{"compound": "Cs2NiF6", "space_group": "Fm-3m, no. 225", "method": "G0W0 with spin-orbit coupling", "computed bandgap energy [eV]": 5.85}
{"compound": "(H3O)K3(HSO4)4", "space_group": "P1, no. 1", "method": "r2SCAN+rVV10", "computed bandgap energy [eV]": 6.45}
{"compound": "monoclinic Y2O3", "space_group": "C2/m, no. 12", "method": "HSE", "computed bandgap energy [eV]": 5.61, "experiment": "Y2O3 (cubic, Ia-3): band gap 5.6 eV"}
{"compound": "eringaite (Ca3Sc2Si3O12)", "method": "DD-r2SCANH", "computed bandgap energy [eV]": 7.64}
{"compound": "Y3Zn3N5", "space_group": "R3m, no. 160", "method": "HSE", "computed bandgap energy [eV]": 1.63}
{"compound": "Cs3AuPb4", "space_group": "Pmmn, no. 59", "method": "r2SCAN+rVV10", "computed bandgap energy [eV]": 0.65}
{"compound": "GeSiH2Cl6", "space_group": "Pmn21", "method": "PBE0", "computed bandgap energy [eV]": 7.45}
{"compound": "Li3TlO3", "space_group": "P2_1/c, no. 14", "method": "HSEsol", "computed bandgap energy [eV]": 2.27}
{"compound": "NaZn4As3", "space_group": "R3m, no. 160", "method": "r²SCAN", "computed bandgap energy [eV]": 0.38}
{"compound": "K2Ga3", "space_group": "I4/mmm, no. 139", "method": "HSE", "computed bandgap energy [eV]": 0.74}
{"compound": "Hf2CCl2", "space_group": "P-3m1, no. 164", "method": "HSE06+D3", "computed bandgap energy [eV]": 0.00}
{"compound": "Tl5Tm2Bi3Te10", "space_group": "R-3m, no. 166", "method": "HSE", "remark": "4f levels left out", "computed bandgap energy [eV]": 0.78}
{"compound": "LaYSc2O6", "space_group": "Pmc21", "method": "HSE", "computed bandgap energy [eV]": 6.05}
{"compound": "Rb2HgGeO4", "space_group": "I-4, no. 82", "method": "HSE06 with spin-orbit coupling", "computed bandgap energy [eV]": 3.01}
{"compound": "UFe2P2", "space_group": "I4/mmm, no. 139", "method": "r²SCAN", "computed bandgap energy [eV]": 0.00}
{"compound": "Sr3CdTa8O24", "space_group": "P2", "method": "HSE", "computed bandgap energy [eV]": 5.98}